Simulation summary

| Compound | Space group | System | Theory | Result | observed |
|---|---|---|---|---|---|
| hexagonal GaInO$_3$ | P6$_3$/mmc | +0.75% shear strain between [1-100] and [0001] | M06-HF | computed direct gap E$_g$,dir 11.69 eV | unstrained GaInO3 (β-Ga2O3 type, C2/m): band gap = 3.3 eV (approximate) |
| indium nickel antimonide InNiSb | F$\bar{4}$3m | - | r2SCAN meta-GGA | cell parameter a 6.223 angstrom; ρ 8.136 g cm⁻³; mean nearest-neighbour (NN) spacing 2.695 angstrom | - |